DFT results

HSE06 hybrid DFT gives RbZnP (No. 194) a computed smallest direct gap of 1.405 eV and a hole mass (harmonic mean over directions) of 0.228 m_e.
HSE12 predicts that the Pb4S2SeTe(10-10) surface (No. 166) (film thickness 6.2 Å) has a computed smallest direct gap of 0.993 eV.
SCAN+rVV10 gives SnSi2Ge3 (No. 12) (remark: doubtful: the gap is so narrow that the bands may be crossed or inverted) a computed smallest direct gap of 0.018 eV.
HSE06+D3 predicts that LaH2I (No. 164) has a computed smallest direct gap of 3.448 eV and a hole mass (harmonic mean over directions) of 0.994 m_e.
HSE06 hybrid DFT predicts that the SrAuBi(110) surface (No. 216) (film thickness 7.5 Å) has a computed smallest direct gap of 0.768 eV.
HSE06 hybrid DFT gives Cu2SiTe3 (Fdd2) a computed smallest direct gap of 0.820 eV.
r²SCAN+D4 gives the (001) surface of Rb2SbF5 (Cmcm) (10.2 Å film) a computed smallest direct gap of 5.042 eV.
OFR2 predicts that the ZnAlNO(100) surface (No. 29) (film thickness 11.0 Å) has a computed smallest direct gap of 1.822 eV.
HSE06 hybrid DFT gives the (100) surface of MgCd2O3 (Cmc21) (10.5 Å film) a computed smallest direct gap of 2.489 eV.
HSE03 gives In3AsS3 (No. 8) a computed smallest direct gap of 1.084 eV and a hole mass (harmonic mean over directions) of 0.605 m_e.
HSEsol predicts that Cs2ZrCl4Br2 (No. 12) has a computed smallest direct gap of 4.501 eV.
HSE12 gives the K3F2Br(100) surface (No. 71) (film thickness 12.8 Å) a computed smallest direct gap of 5.146 eV.
HSEsol predicts that Mg6SSe5 (No. 12) has a computed smallest direct gap of 2.821 eV.
DFT (PBEsol) gives RbBrF6 (No. 166) a computed smallest direct gap of 3.956 eV.
r2SCAN meta-GGA predicts that Y2Se2Te (No. 71) has a computed smallest direct gap of 2.168 eV.
HISS+SOC predicts that a 2D slab of Li2SeI6 (No. 148) (2 ML) has a computed smallest direct gap of 2.465 eV.
HISS+SOC predicts that a 2D slab of ZrOTe (No. 129) (2 ML) has a computed smallest direct gap of 1.614 eV and a hole mass (harmonic mean over directions) of 0.263 m_e.
SCAN+rVV10 gives the ScSbO4(001) surface (No. 14) (film thickness 7.9 Å) a computed smallest direct gap of 2.572 eV.
r²SCAN+D3(BJ) gives the Ca3VN3(001) surface (No. 63) (film thickness 7.5 Å) a computed smallest direct gap of 0.195 eV.
HISS gives the SrCaNCl(11-20) surface (No. 160) (film thickness 7.5 Å) a computed smallest direct gap of 1.975 eV.
r2SCAN meta-GGA gives the (101) surface of NaMgSb (P4/nmm) (11.8 Å film) a computed smallest direct gap of 0.925 eV.
HSE12s gives the (11-20) surface of Al3BN2P2 (P3m1) (6.6 Å film) a computed smallest direct gap of 2.448 eV.
HISS+SOC gives the In3BAs2Sb2(010) surface (No. 8) (film thickness 10.5 Å) a computed smallest direct gap of 1.349 eV.
HSE06+D3 gives a sheet of Mg2Al2Se3Te2 (P-3m1) (1 layer) a computed smallest direct gap of 3.211 eV and a hole mass (harmonic mean over directions) of 0.516 m_e.